Computed values

Formula; Space group; Case; Method; Result
SrHg2Cd2; I4/mmm; -; r2SCAN+rVV10; "chroma C* 6; lightness L* 82; redness a* -6; yellowness b* 0.00; least plasma energy over polarisations 6.29 eV; share of sunlight that a flat surface absorbs 28 %"
HfTiCCl2; P21/m; wavelength: 633, thickness: 10; DFT (PBEsol); "chroma C* 5; share of sunlight that a flat surface absorbs 57 %; transmittance of daylight through a film 10 nm thick 63 %; width of the hyperbolic range of photon energy 0.91 eV; contrast of the reflectance between polarisations at 633 nm 6 points"
CuSeS; P213; wavelength: 633, thickness: 200; DFT (PBEsol); "chroma C* 8; share of sunlight that a flat surface absorbs 54 %; transmittance of daylight through a film 200 nm thick 0.0 %; width of the hyperbolic range of photon energy 0.00 eV; contrast of the reflectance between polarisations at 633 nm 0 points"
ZrNiIn; P-62m; wavelength: 633, thickness: 10; r2SCAN+rVV10; "chroma C* 2; share of sunlight that a flat surface absorbs 44 %; share of daylight that a film 10 nm thick passes 17 %; width of the hyperbolic range of photon energy 0.30 eV"